DFT results

At the LDA level, rhombohedral GaInSc₂S₆ in #146 (remark: doubtful) shows a hole mass (harmonic mean over directions) of 0.698 m_e.

At the PBEsol level, monoclinic ordered CuCl₀.₂₅I₀.₇₅ in #8 (at a pressure of 2 GPa) shows a hole mass (harmonic mean over directions) of 0.463 m_e.

According to vdW-DF-cx, rhombohedral SnCdMgGeO₆ in #146 (-1.5% equibiaxial strain in (0001)) has a hole mass (harmonic mean over directions) of 1.830 m_e, an energy relative to the unstrained cell of 5.399 meV/atom and a mean in-plane stress, positive in tension of -5.181 GPa.

According to PBEsol, orthorhombic ordered Sc₀.₅In₀.₅N in #74 (remark: doubtful) has a hole mass (harmonic mean over directions) of 0.559 m_e.